First-principles data

When the reaction Cl* + H* → HCl(g) (recombinative desorption) at two top atoms that face each other across a trough (Al-Cl and N-H) on AlN(10$\bar{1}$0), otherwise clean (simulation cell of area 1.23 nm²) is calculated with RPBE//r2SCAN+rVV10 (remark: not checked against measurements), the energy of the separated products relative to the initial state is 2.66 eV. When one iron atom on an unsupported 1T-SnS$_2$ monolayer with two sulfur vacancies, one on each side, at the closest possible distance is calculated with RPBE on r2SCAN+rVV10 geometries (remark: not checked against measurements; assumes that the spin changes freely; a lower state that displaces an atom of the sheet isn't counted), the E$_b$ for penetration through the sheet, from the most stable site is 1.60 eV. When interstitial Al in B-Nb2O5 [C2/c] is calculated with DD-RSH-CAM (remark: a lower state may be missing; this method missed its lab check), the E$_{CBM}$ - E(3+/2+) is 0.78 eV. When O on N's site next to S on N's site in BN [F-43m] (charge +1, spin 1/2, about Cs symmetry, nucleus: B with 4 N at 1.55 to 1.58 Å, 2.3 Å from the atom with the most spin, mean of 2 alike) is calculated with HSE (remark: this charge is never the stable one; in a test radical the isotropic part was over 25% off the all-electron value), the A(¹¹B) principal value (smallest in magnitude) is 11.5 MHz, the principal ¹¹B hyperfine coupling constant with the second-largest absolute value is 13.8 MHz, the ¹¹B principal hyperfine component A$_{zz}$ (largest in magnitude) is 15.0 MHz and the core-polarization correction to the ¹¹B Fermi-contact hyperfine coupling is -0.37 MHz. We ran HSE06 on r2SCAN geometries on an O atom (of a hydroxyl; neighbours In at 2.17 Å (which has 6 O), In at 2.19 Å (6 O), In at 2.34 Å (5 O); H at 0.992 Å; 0.99 Å from the defect) at interstitial H (charge -1; as a hydroxyl; nearest metals In at 2.5 Å, In at 2.6 Å, Ga at 2.6 Å, In at 2.6 Å and In at 2.8 Å) in In-Ga-Zn oxide (amorphous, 3:2:1 metal atomic ratio) (remark: such values missed their lab check; a learned potential made the glass; it may ionize in a larger cell; metals trap two of the electrons, and in HSE06 such forms are almost never as stable as charge +1) and found that its ¹⁷O quadrupole coupling C_Q (eQV_zz/h) is -4.36 MHz and its EFG asymmetry parameter η is 0.52. When Ge-Ge scission by OH⁻(aq) (Ge model cluster: GeH$_2$(GeH$_3$)-GeH$_3$) (direct reaction in 1 M etchant without forming an adduct, 2 extra explicit solvent waters) is calculated with ωB97M-V/SMD//B3LYP-D4 (remark: this method missed its lab check; no saddle was found, so a constrained structure stands in for it), the electronic energy of the first transition state relative to the separated reactants (Ge-O forms, Ge-Ge breaks and H transfer) is 27.1 kJ/mol. When a complex of Sr at the Hf position and Sr at the Hf position in polar orthorhombic hafnium dioxide [Pca2$_1$, #29] (lowest-energy structure taken separately for each charge) is calculated with r²SCAN (remark: the supercell may bias an open shell's anisotropy; not checked against measurements), the lowest principal elastic dipole moment at charge 0 (positive sign: defect expands the lattice) is 29.7 eV, the middle principal value of the elastic dipole tensor P$_{ij}$ at q = 0 (positive = expands the crystal) is 39.9 eV and the P$_1$ in the 0 charge state (elastic dipole principal values ordered P$_1$ ≥ P$_2$ ≥ P$_3$, positive for dilatation of the crystal) is 46.0 eV. We ran LAK on r2SCAN geometries on an O atom (bonded to 2 In and 2 Zn; 3.07 Å from the defect) at two interstitial H from a split H2 (charge 0; as one H on metal and a hydroxyl; the metals nearest to either H are Zn at 1.7 Å, Zn at 2.0 Å, In at 2.5 Å, In at 2.6 Å and In at 2.6 Å) in amorphous In-Ga-Zn oxide (In:Ga:Zn = 5:1:3) (remark: such values missed their lab check; a learned potential made the glass) and found that its ¹⁷O quadrupole coupling C_Q (eQV_zz/h) is 2.93 MHz. When substrate-free 1L 2H-MoSe$_2$ with one Hf adatom is calculated with HSE (remark: the same atoms are lower as another defect; a charge is only barely stable; such values missed their lab check), the acceptor ionization energy (0/−) is 1.85 eV, the E$_{CBM}$ - E(0/−) is 0.13 eV and the vacuum-referenced (0/-1) charge transition level is -3.88 eV. We ran harmonic transition-state theory on optB88-vdW//rev-vdW-DF2 on the reaction SiCl3OCH3* → SiCl2OCH3* + Cl* on Si-terminated ZrSi2(021) (axes c < a < b) (remark: the same calculation in rev-vdW-DF2 missed its lab check on barriers; an adsorbed state has a lower form, perhaps behind a barrier; the saddle is mainly another motion than the bond's breaking) and found that its log10(k$_1$/s⁻¹), forward step, T = 200 °C is 8.8, its log10(k$_1$/s⁻¹), forward step, T = 300 °C is 9.2 and its log10(k$_1$/s⁻¹), forward step, T = 400 °C is 9.5. We ran harmonic transition-state theory on r2SCAN+rVV10//rev-vdW-DF2 on the decomposition of adsorbed Al(N(CH$_3$)$_2$)3Cl to adsorbed Al(N(CH$_3$)$_2$)2Cl and adsorbed N(CH$_3$)$_2$ on RuAl(110) terminated by both Al and Ru (remark: the same calculation in rev-vdW-DF2 missed its lab check on barriers; the slab's lower magnetic state isn't used) and found that its log10(k$_1$/s⁻¹), forward step, T = 200 °C is 9.1, its log10(k$_1$/s⁻¹), forward step, T = 300 °C is 9.7, its log10(k$_1$/s⁻¹), forward step, T = 400 °C is 10.2 and its log10 of the backward rate constant in site⁻¹ s⁻¹ at 300 °C and unit coverages is 4.7. When S migration by the vacancy mechanism in theta-Al2O3 [C2/m] (path: the lowest for long-range travel along one line, on O's site, paired with a vacancy of O, charge 0) is calculated with r²SCAN (remark: not checked against measurements), the lowest eigenvalue of the saddle-point elastic dipole tensor relative to the orientation-averaged ground state (positive for lattice expansion) is 0.0 eV, the second-largest eigenvalue of the migration dipole tensor P$_{sad}$ − ⟨P$_{gs}$⟩, ground state averaged over its orientations, positive sign for dilation is 5.9 eV and the ΔP$_{max}$, largest principal elastic dipole of the transition state after subtracting the orientation-averaged ground-state dipole (positive for dilatation of the crystal) is 15.2 eV. We ran r²SCAN on interstitial H (charge -1; with two electrons trapped on metals) in amorphous In-Ga-Zn oxide (In:Ga:Zn = 1:3:2) (remark: not checked against measurements; a learned potential made the glass; without the cell's charged background, about 0.2 eV higher per unit of positive charge; with the core hole its sign may differ; some sites may ionize in a larger cell; some sites include a lasting rearrangement of the glass; most sites are probably less stable than at charge +1) and found that its O 1s core-level shift ΔE$_B$ in the initial-state approximation, averaged over O within 4 Å of the defect excluding hydroxyl groups and referenced to those atoms without the defect (mean value for 33 sites) is -0.05 eV, its minimum over 33 defect sites of the mean initial-state O 1s core-level binding-energy shift of non-hydroxyl O atoms within 4 Å of the defect, relative to the same atoms without the defect is -0.24 eV and its initial-state O 1s binding energy shift (averaged over non-hydroxyl O within 4 Å of the defect, relative to the same atoms in the defect-free structure, maximum of 33 sites) is 0.16 eV. When the aqueous hydrolysis of the Si–N bond in the silicon nitride cluster model Si(NH$_2$)$_3$–N(SiH$_3$)$_2$, assisted by acetic acid (explicit solvation by 3 further H2O, 1 mol dm⁻³ etchant, by an associative mechanism) is calculated with ωB97M-V/SMD//B3LYP-D4 (remark: this method missed its lab check; in ωB97M-V/SMD it lies below a neighboring minimum, so is no barrier from that side), the Gibbs free energy change from the isolated reactants to the second transition state (hydrogen transfer) at 25 °C is -3.4 kJ mol⁻¹. We ran r²SCAN on a Ga atom (bonded to 4 O; 3.71 Å from the defect) at an O vacancy with one H 2.1 Å away (charge -1; as H on metal; the missing O was bonded to 1 Ga and 3 Zn; the metals nearest to the vacant site are Ga at 1.5 Å, Zn at 1.7 Å, Zn at 1.8 Å, Zn at 2.0 Å and Zn at 3.3 Å) in In-Ga-Zn oxide (amorphous, 1:1:2 metal atomic ratio) (remark: such values missed their lab check; a learned potential made the glass; it may ionize in a larger cell; metals trap two of the electrons, and in HSE06 such forms are almost never as stable as charge +1) and found that its ⁷¹Ga quadrupolar coupling constant C_Q is 23.6 MHz and its EFG asymmetry parameter η is 0.41. We ran r2SCAN+rVV10//rev-vdW-DF2 on CCHCHCHCO* dissociation to CCHCHCHC* + O* at the (111) surface of platinum (remark: the same calculation in rev-vdW-DF2 missed its lab check) and found that its forward barrier E$_a$,fwd, referenced to the adsorbed reactant is 2.38 eV.